1. CaLa₂TiP₄ (space group P2/m): MACE-MPA-0 (machine-learned potential) volume per atom 23.1 Å³ per atom
2. Cd₅MgS₃Se₃ (space group P3m1): r2SCAN ρ 4.769 g/cm3, ⟨dNN⟩ 2.563 Å, cell parameter a 4.226 Å, unit-cell parameter c 20.70 Å, average Mg-site bond length (4 nearest neighbors) 2.535 Å
3. AuCuFe₂O₄ (space group P6̄m2), -2.4% isotropic strain within the (0001) plane: r2SCAN (remark: doubtful) elastic strain energy 11.79 meV per atom
4. CoPd₂PtTe₆ (space group R3̄), 1.5 GPa: SOGGA mean density of states in a window of roughly ±0.2 eV centred on EF 0.465 states/eV per atom
5. Pd2Si (space group P-62m), -0.75% uniaxial strain along [11-20]: r2SCAN mean density of states in a window of roughly ±0.2 eV centred on EF 0.203 states/eV per atom, elastic strain energy 0.214 meV per atom, uniaxial stress σ (positive in tension) -0.739 GPa
6. Mn5C3 (space group I4/mcm): MACE-MPA-0 (machine-learned potential) (remark: doubtful: it relaxed to a cell whose proportions differ from the given one's by over 8%) lowest zone-centre optic mode frequency (negative when imaginary) 73.11 cm-1
7. Mo₄Ir₂PtAg (space group Pmm2), +2.25% isotropic strain within the (001) plane: PBEsol mean density of states in a window of roughly ±0.2 eV centred on EF 0.596 states/eV per atom, elastic strain energy 26.20 meV per atom, half-trace of the in-plane stress tensor (compression negative) 12.24 GPa
8. PtNi (space group P2₁3): EAM (force field) (remark: doubtful: the cell is unstable against strain in DFT) B0 222 GPa
9. Ag₇Ga₂ (space group P3̄m1), +1% axial strain in the [0001] direction: r2SCAN cell parameter a 4.564 Å, unit-cell parameter c 8.550 Å, ρ 9.631 g/cm3, ⟨dNN⟩ 2.752 Å, shortest bond length from Ag to its first coordination sphere 2.699 Å, longest center-to-vertex distance in the Ag coordination polyhedron 3.426 Å
10. CdTl4P4Se (space group R3m), +3.6% uniaxial strain along [1-100]: r2SCAN average transverse strain -0.981 %
11. AuS₂Br (space group C222₁): rev-vdW-DF2 lowest zone-centre optic mode frequency (negative when imaginary) 32.66 cm-1
12. C₃H₃BrN₂S₃ (space group P2₁/m), -1.5% isotropic strain within the (001) plane: LDA calculated energy band gap 1.41 eV